Computed values

Calculations on the (110) face of Mo5 V4 in I4/mmm (12.9 Å film) with optB86b-vdW yield a WF of 4.77 eV. Calculations on LuNiGa2 in Cmcm with HISS yield a calculated band gap of 0.00 eV. Calculations on a thin film exposing the (110) face of Ir1 Nb1 Ti1 V1 (about 13 Å thick, with Pt for the outermost Ir) with optB88-vdW yield a calculated band gap of 0.00 eV. With HSE06, we obtain for zinc substituting for platinum in In1 Pd1 Pt1 Y1 in F-43m (1 in 8) a N(E) within ~0.4 eV of E<sub>F</sub> of 0.389 states/eV per atom.